crystal  method  mean atomic volume [A^3/atom]
CdSiP2 chalcopyrite  DFT-r2SCAN  21